[r²SCAN] amorphous Zr₅₃Hf₃₄P₁₃ (remark: a learned potential made the glass; some cells are partly ordered; not converged): thermopower at 300 K = 2.0 μV K⁻¹
[r²SCAN] amorphous Ta78Ni22 (remark: a learned potential made the glass; some cells are partly ordered; not converged): thermopower at 300 K = 0.5 μV K⁻¹
[r²SCAN] amorphous Nb₇₀Si₃₀ (remark: a learned potential made the glass; not converged): thermopower at 300 K = 1.4 μV K⁻¹
[r²SCAN] amorphous Si₄₀Ti₆₀ (remark: a learned potential made the glass; not converged): thermopower at 300 K = 0.6 μV K⁻¹
[r²SCAN] amorphous Mg₄₅Ca₃₆Zr₁₉ (remark: a learned potential made the glass; the alloy has partly unmixed; not converged): thermopower at 300 K = 2.9 μV K⁻¹
[r²SCAN] amorphous Zr₄₀Cu₃₅Al₁₅Ni₁₀ (remark: a learned potential made the glass; not converged): thermopower at 300 K = 0.9 μV K⁻¹
[r²SCAN] amorphous B₄₀W₆₀ (remark: a learned potential made the glass; not converged): thermopower at 300 K = 2.0 μV K⁻¹
[r²SCAN] amorphous Ta62Cu38 (remark: a learned potential made the glass; some cells are partly ordered; not converged): thermopower at 300 K = 2.8 μV K⁻¹
[r²SCAN] amorphous Ca₄₀Ti₆₀ (remark: a learned potential made the glass; the alloy has partly unmixed; not converged): thermopower at 300 K = 1.2 μV K⁻¹
[r²SCAN] amorphous W71Ni29 (remark: a learned potential made the glass; some cells are partly ordered; not converged): thermopower at 300 K = 2.9 μV K⁻¹
[r²SCAN] amorphous Mo62B38 (remark: a learned potential made the glass; not converged): thermopower at 300 K = -0.6 μV K⁻¹
[r²SCAN] amorphous W₇₉B₂₁ (remark: a learned potential made the glass; not converged): thermopower at 300 K = -2.4 μV K⁻¹
[r²SCAN] amorphous Mg₇₀Zn₂₇Ag₃ (remark: a learned potential made the glass; not converged): thermopower at 300 K = -5.7 μV K⁻¹